CeTaV2O6 (space group R3) by r²SCAN+U -> dNN(Ta–O) 1.95 angstrom, dNN(V–O) 2.08 angstrom, dNN(Ce–O) 2.29 angstrom
Y5Pt2Au (space group I4/mcm) by DFT-r2SCAN -> dNN(Y–Pt) 2.90 angstrom, dNN(Y–Au) 3.25 angstrom